* gas-phase protolysis MoCp(CO)2(NO) + N2H4 → Mo(NH2NH)(CO)2(NO) + CpH: ωB97M-V//ωB97X-D3(BJ) (remark: this method missed its lab check on activation energies; the saddle lies below the separated products) ΔH‡(298 K) relative to separated reactants on the singlet surface 123.2 kJ/mol
* gas-phase reaction ZnH(hmds) → Zn + SiMe3(NHSiMe3), hmds: bis(trimethylsilyl)amido: ωB97M(2)//PBE0-D3(BJ) (remark: not checked against measurements) single-step enthalpy barrier at 298 K 296.7 kJ/mol
* the gas-phase reaction AsH2(tBu) + H2O → AsH(tBu)(OH) + H2: r2SCAN-D4//PBE0-D3(BJ) (remark: not checked against measurements; the barrier from the reactants' complex may be much higher) one-step activation enthalpy at 298 K relative to the separated reactants 207.7 kJ/mol
* gas-phase reaction Se(NEtMe)2 → SeH(NEtMe) + MeN=CHMe: ωB97M-V//PBE0-D3(BJ) (remark: not checked against measurements) single-step enthalpy barrier at 298 K 203.4 kJ/mol, one-step activation free energy at 298 K and 1 bar 203 kJ/mol, one-step activation free energy at 500 K and 1 bar 202 kJ/mol, one-step activation free energy at 700 K and 1 bar 202 kJ/mol
* the gas-phase reaction CH3CH2OH + Si(OH)3(Si(OH)3) → SiH(OH)3 + Si(OH)3(OCH2CH3), second reactant: a molecular model of an oxygen vacancy, which is an Si-Si bond; surface modeled: silica: ωB97M-V//ωB97X-D3(BJ) (remark: not checked against measurements) ΔH‡(298 K) relative to separated reactants on the singlet surface 88.5 kJ/mol
* the gas-phase protolysis TaCl5 + H2O2 → Ta(OOH)Cl4 + HCl: ωB97M-V//ωB97X-D3(BJ) (remark: this method missed its lab check on activation energies) ΔH‡(298 K) relative to separated reactants on the singlet surface 10.5 kJ/mol
* the gas-phase oxidative addition Rh(MeCp) + NH3 → RhH(MeCp)(NH2): PW6B95-D3(BJ)//ωB97X-D3(BJ) (remark: the same calculation in ωB97M-V missed its lab check on activation energies) enthalpic barrier at 298 K from infinitely separated reactants along the triplet reaction path 16.9 kJ/mol
* gas-phase reaction Ir(MeCp)(chd) → IrH(chd) + cyclo[C(CH2)CHCHCHCH], chd: 1,3-cyclohexadiene: r2SCAN-D4//PBE0-D3(BJ) (remark: the same calculation in ωB97M-V missed its lab check on main-group barriers; the saddle lies below the separated products; a bond opens before this saddle, over an unknown barrier) single-step activation enthalpy at 298 K 179.2 kJ/mol